With DFT-r2SCAN, we obtain for MoWN₂ in Imm2 (+1.6% biaxial strain in the (010) plane) a maximum first-shell bond length around molybdenum of 2.235 angstrom and a strain perpendicular to the (010) plane of -0.978 %.
Calculations on Al₁₂Mo₂NbTa in Pmmm (-1.5% biaxial strain in the (001) plane) with DFT-r2SCAN yield a maximum first-shell bond length around molybdenum of 2.855 angstrom and a strain perpendicular to the (001) plane of 0.668 %.
Calculations on MoWSTe₂Se in Pmn2₁ (+2.4% biaxial strain in the (010) plane) with PBE+D3(BJ) yield a maximum first-shell bond length around molybdenum of 2.733 angstrom and a strain perpendicular to the (010) plane of -1.052 %.
With DFT-PBEsol, we obtain for Mo₃W in P2/m (+1.5% uniaxial strain along [100]) a maximum first-shell bond length around molybdenum of 2.753 angstrom and a mean lateral strain ε_lat of -0.471 %.
Calculations on MoWSiN in Pmm2 with DFT-PBE yield a maximum first-shell bond length around molybdenum of 2.190 angstrom.
Calculations on CoMo₂S₄ in C2/m (-2.25% biaxial strain in the (010) plane) with DFT-PBE yield a maximum first-shell bond length around molybdenum of 2.923 angstrom and a strain perpendicular to the (010) plane of 1.565 %.
With DFT-PBEsol, we obtain for Ga₄Mo in Immm (at 8 GPa) a maximum first-shell bond length around molybdenum of 2.794 angstrom and a volumetric change of -5.952 %.
Calculations on MoTi₃CN₃ in Amm2 (-3% biaxial strain in the (001) plane) with DFT-PBEsol yield a maximum first-shell bond length around molybdenum of 2.308 angstrom and a strain perpendicular to the (001) plane of 1.893 %.